First-principles data

Task: estimate the DFT-LDA result for rutile TiO2 with 1 Ca for Ti and 2 Ta for Ti in 8 formula units (lowest arrangement found, stress-free, space group Cm, the ideal rutile cell's axes a ≤ b, single domain at 0 K and fixed strain) (remark: the same calculation in r2SCAN+rVV10 missed its lab check; the cell is polar, so this may be a frozen ferroelectric's response; undoped rutile TiO2 comes out much too soft).
Answer: average static permittivity ⟨ε_s⟩ 84.4, static dielectric constant ε_0 in the a direction 89.7, static κ along the b axis 89.7 and static ε_r along c 73.9

Q: What does r²SCAN+rVV10 give for titanium-doped tetragonal-phase Hf₀.₅Zr₀.₅O₂ (P42/nmc), doping level 6.25% of cation sites (epitaxial constraint: polar phase (001), biaxial strain -2%, orientation of lowest energy for this phase, 1 SQS, Hf₁₅Zr₁₅Ti₂O₆₄) (remark: this method missed its lab check; functionals disagree widely)?
A: The one third of the trace of the static dielectric tensor at fixed strain is 45.1, the static permittivity normal to the film at fixed strain, with its fourfold axis in the film's plane is 64.7, the lowest principal static dielectric constant at constant strain is 18.6, the intermediate principal static dielectric constant (strain-clamped) is 48.3 and the largest principal static dielectric constant at fixed strain is 68.4.